DFT results

LaCoH6 (R-3m) was studied in LDA, where its enthalpy of formation equals -0.59 eV per atom.